DFT results

Calculations on the reaction N-H* + MoCl5 → N-MoCl4* + HCl at a full inhibitor layer of methanesulfonic acid (bound by MeSO3H + NH2* → CH3SO3* + NH3; 3.4 per nm²) on amorphous Si3N4 with 4.3 NH2 and 4.3 NH per nm² (1.16 nm² cell, gas at 10 Pa) with transition-state theory on rev-vdW-DF2//r2SCAN+rVV10 (remark: not checked against measurements; an unconfirmed saddle; its edge-sharing tetrahedra may be unusually reactive; one patch of a glass that a learned potential made; the slab has a lower form; with estimated vibrations) yield an Arrhenius activation energy for reaction from the adsorbed state (400 °C) of 2.19 eV, a base-10 logarithm of the unimolecular rate constant from the adsorbed state in s⁻¹ at 400 °C of -3.2, a log k$_{b}$ (base 10, backward reaction, s⁻¹) at 400 °C of -0.2 and a log10 of the probability of reaction per gas-surface collision at 400 °C of -17.7.

With transition-state theory on rev-vdW-DF2//r2SCAN+rVV10, we obtain for the reaction [C6H5N]H* + MoO2Br2 → [C6H5N]MoO2Br* + HBr at a full inhibitor layer of aniline (bound by aniline → C6H6N* + ½ H2; 2.6 per nm²) on clean (110) surface of molybdenum (1.54 nm² supercell, gas pressure 10 Pa) (remark: not checked against measurements; with estimated vibrations) an Arrhenius activation energy for reaction from the adsorbed state (400 °C) of 1.51 eV, a base-10 logarithm of the unimolecular rate constant from the adsorbed state in s⁻¹ at 400 °C of 1.9, a log k$_{b}$ (base 10, backward reaction, s⁻¹) at 400 °C of 6.6 and a log10 of the probability of reaction per gas-surface collision at 400 °C of -10.4.

With transition-state theory on ωB97M-V//r2SCAN+rVV10, we obtain for the reaction O-H* + Ru(EtCp)(dmpd) → O-Ru(EtCp)* + Hdmpd (Ru(EtCp)(dmpd) = (2,4-dimethylpentadienyl)(ethylcyclopentadienyl)ruthenium) at a full inhibitor layer of trimethoxy(propyl)silane (bound by Si(nPr)(OMe)3 + H* → SiC5H13O2* + CH4O; 2.8 per nm²), less one molecule per cell, on a-SiO$_{2}$ slab with 4.1 surface OH per nm² (1.45 nm² supercell, gas pressure 10 Pa) (remark: not checked against measurements; one patch of a glass that a learned potential made; the slab has a lower form; with estimated vibrations) an Arrhenius activation energy for reaction from the adsorbed state (250 °C) of 1.12 eV, a base-10 logarithm of the unimolecular rate constant from the adsorbed state in s⁻¹ at 250 °C of 1.8, a log k$_{b}$ (base 10, backward reaction, s⁻¹) at 250 °C of 10.8, a −k$_{B}$ d ln k$_{des}$/d(1/T) of the gaseous product at 250 °C of 1.14 eV, a log10 k$_{des}$ (k$_{des}$ in s⁻¹) for the gaseous product at 250 °C of 8.7 and a log10 of the probability of reaction per gas-surface collision at 250 °C of -10.0.

With transition-state theory on optB88-vdW//r2SCAN+rVV10, we obtain for the reaction [C4H9S]* + AlMe3 → Me* + [C4H9S]AlMe2 (AlMe3 = trimethylaluminium) at a full inhibitor layer of butanethiol (bound by BuSH → C4H9S* + ½ H2; 5.7 per nm²) on clean (0001) surface of ruthenium (1.57 nm² supercell, gas pressure 10 Pa) (remark: not checked against measurements; from a constrained structure, not a true saddle; the top may be a constrained point on the way into the layer; with estimated vibrations) an Arrhenius activation energy for reaction from the adsorbed state (250 °C) of 2.13 eV, a base-10 logarithm of the unimolecular rate constant from the adsorbed state in s⁻¹ at 250 °C of -8.4, a log k$_{b}$ (base 10, backward reaction, s⁻¹) at 250 °C of 10.4 and a log10 of the probability of reaction per gas-surface collision at 250 °C of -20.5.

Calculations on the reaction [C6H6N]* + Hf(OtBu)4 → OtBu* + [C6H6N]Hf(OtBu)3 (Hf(OtBu)4 = tetrakis(tert-butoxo)hafnium) at a full inhibitor layer of aniline (bound by aniline → C6H6N* + ½ H2; 5.4 per nm²) on clean (111) surface of copper (1.48 nm² supercell, gas pressure 10 Pa) with transition-state theory on optB88-vdW//r2SCAN+rVV10 (remark: not checked against measurements; a surface atom is drawn up, over an unknown barrier; an inhibitor lifts off the surface, over an unknown barrier; an unconfirmed saddle; with estimated vibrations) yield an Arrhenius activation energy for reaction from the adsorbed state (250 °C) of 1.68 eV, a base-10 logarithm of the unimolecular rate constant from the adsorbed state in s⁻¹ at 250 °C of -4.6, a log k$_{b}$ (base 10, backward reaction, s⁻¹) at 250 °C of 6.9 and a log10 of the probability of reaction per gas-surface collision at 250 °C of -21.8.

Calculations on the reaction [C4H9O3P]H* + Mo(NtBu)2(NMe2)2 → [C4H9O3P]Mo(NtBu)2(NMe2)* + HNMe2 (Mo(NtBu)2(NMe2)2 = bis(tert-butylimido)bis(dimethylamido)molybdenum) at a full inhibitor layer of butylphosphonic acid (bound by BuPO3H2 → PC4H10O3* + ½ H2; 5.6 per nm²), less one molecule per cell, on clean TiN (100) facet (1.78 nm² supercell, gas pressure 10 Pa) with transition-state theory on rev-vdW-DF2//r2SCAN+rVV10 (remark: not checked against measurements; from a constrained structure, not a true saddle; with estimated vibrations) yield an Arrhenius activation energy for reaction from the adsorbed state (250 °C) of 4.75 eV, a base-10 logarithm of the unimolecular rate constant from the adsorbed state in s⁻¹ at 250 °C of -37.1 and a log10 of the probability of reaction per gas-surface collision at 250 °C of -51.7.

Calculations on the reaction O-H* + MoCp2H2 → O-MoH2(C5H5)* + CpH (MoCp2H2 = bis(cyclopentadienyl)dihydridomolybdenum) on amorphous Al2O3 with 7.2 OH per nm² (1.11 nm² cell, gas at 10 Pa) with transition-state theory on HSE06-D3(BJ)//r2SCAN+rVV10 (remark: r2SCAN+rVV10 missed its lab check on sticking probabilities; one patch of a glass that a learned potential made; the slab has a lower form) yield an Arrhenius activation energy for reaction from the adsorbed state (250 °C) of 1.75 eV, a base-10 logarithm of the unimolecular rate constant from the adsorbed state in s⁻¹ at 250 °C of -4.2, a log k$_{b}$ (base 10, backward reaction, s⁻¹) at 250 °C of 8.1 and a log10 of the probability of reaction per gas-surface collision at 250 °C of -10.9.

Calculations on the reaction O-H* + Mo(cht)(CO)3 → O-Mo(CO)3(cht·H)* (Mo(cht)(CO)3 = tricarbonyl(cycloheptatriene)molybdenum) on amorphous TiO2 with 4.1 OH per nm² (1.46 nm² cell, gas at 10 Pa) with transition-state theory on r2SCAN+rVV10 (remark: this method missed its lab check on sticking probabilities; one patch of a glass that a learned potential made) yield an Arrhenius activation energy for reaction from the adsorbed state (250 °C) of 0.61 eV, a log10 of the prefactor of the reaction from the adsorbed state in s⁻¹ at 250 °C of 11.8, a base-10 logarithm of the unimolecular rate constant from the adsorbed state in s⁻¹ at 250 °C of 5.9, a log k$_{b}$ (base 10, backward reaction, s⁻¹) at 250 °C of 7.9 and a log10 of the one-way (forward) rate per site in s⁻¹ at 250 °C, with no reverse reaction of 1.2.

With transition-state theory on optB88-vdW//r2SCAN+rVV10, we obtain for the reaction CoCp(CO)2 → C7H4CoO2* + H* (by C-H scission; CoCp(CO)2 = dicarbonyl(cyclopentadienyl)cobalt) on Cu$_{2}$O(100) with 5.6 bridging OH/nm² (model of native copper oxide) (1.43 nm² supercell, gas pressure 10 Pa) (remark: r2SCAN+rVV10 missed its lab check on sticking probabilities; with estimated vibrations) an Arrhenius activation energy for reaction from the adsorbed state (250 °C) of 1.25 eV, a base-10 logarithm of the unimolecular rate constant from the adsorbed state in s⁻¹ at 250 °C of 0.4, a log k$_{b}$ (base 10, backward reaction, s⁻¹) at 250 °C of -0.1 and a log10 of the one-way (forward) rate per site in s⁻¹ at 250 °C, with no reverse reaction of -5.6.

Calculations on the reaction Mo(cht)(CO)3 → Mo(cht)(CO)2* + CO* (Mo(cht)(CO)3 = tricarbonyl(cycloheptatriene)molybdenum) at a full inhibitor layer of 3-hexyne (bound by hexyne → C6H9* + ½ H2; 3.4 per nm²), less one molecule per cell, on clean (110) surface of tungsten (1.48 nm² supercell, gas pressure 10 Pa) with transition-state theory on rev-vdW-DF2//r2SCAN+rVV10 (remark: not checked against measurements; from a constrained structure, not a true saddle; the rate leaves out the wait in a deeper state, so may be far too fast; the top may be a constrained point on the way into the layer; with estimated vibrations) yield an Arrhenius activation energy for reaction from the adsorbed state (250 °C) of 0.61 eV, a base-10 logarithm of the unimolecular rate constant from the adsorbed state in s⁻¹ at 250 °C of 7.6 and a log10 of the probability of reaction per gas-surface collision at 250 °C of -6.9.

With transition-state theory on HSE06-D3(BJ)//r2SCAN+rVV10, we obtain for the reaction Si-H* + BuSH → Si-SBu* + H2 (BuSH = butanethiol) on Si$_{0.5}$Ge$_{0.5}$(100)-2×1 surface with one hydrogen atom bonded to each end of every dimer (1.22 nm² supercell, gas pressure 10 Pa) (remark: r2SCAN+rVV10 missed its lab check on sticking probabilities; one random arrangement of the alloy) an Arrhenius activation energy for reaction from the adsorbed state (250 °C) of 1.52 eV, a base-10 logarithm of the unimolecular rate constant from the adsorbed state in s⁻¹ at 250 °C of -2.7, a log k$_{b}$ (base 10, backward reaction, s⁻¹) at 250 °C of -9.5 and a log10 of the probability of reaction per gas-surface collision at 250 °C of -15.6.

Calculations on the reaction [C6H6N]* + MoCl5 → Cl* + [C6H6N]MoCl4 at a full inhibitor layer of aniline (bound by aniline + OH* → C6H6N* + H2O; 4.2 per nm²) on amorphous HfO2 with 6.7 OH per nm² (1.19 nm² cell, gas at 10 Pa) with transition-state theory on r2SCAN+rVV10 (remark: not checked against measurements; from a constrained structure, not a true saddle; one patch of a glass that a learned potential made; the adsorbed precursor is ionized, so this holds only at about one per cell; with estimated vibrations) yield an Arrhenius activation energy for reaction from the adsorbed state (400 °C) of 0.95 eV, a log10 of the prefactor of the reaction from the adsorbed state in s⁻¹ at 400 °C of 11.0 and a base-10 logarithm of the unimolecular rate constant from the adsorbed state in s⁻¹ at 400 °C of 3.9.